Calculated properties

An oxygen–phosphorus defect pair (O_{i}–P_{C}) in 4H-CSi (space group P6_3mc, hexagonal) (4H polytype, charge 0, spin 1/2, on the quasi-cubic site of C, about C1 symmetry, nucleus: Si with 4 C at 1.91 to 1.93 Å, 3.18 Å from the atom with the most spin) was studied in DD-PBE0 on HSE06 geometries (remark: this charge is never the stable one; probably depends on the cell's size; sensitive to the k-mesh; the isotropic part lacks core polarization), where its Fermi-contact hyperfine coupling a for silicon-29 equals -49.5 MHz and its axial component b of the ²⁹Si hyperfine tensor (A∥ = a + 2b) equals -0.33 MHz.
Within RPBE//rev-vdW-DF2, CHOH adsorbed on the Rh(211) surface precovered with 2.8 × 10^14 CH2CHCH2/cm² (slab area 1.07 × 10⁻¹⁴ cm² per cell) (remark: the same calculation in rev-vdW-DF2 missed its lab check on clean surfaces) is found to have a ΔE_form with CH4, H2O and H2 gases as the energy reference of 2.13 eV.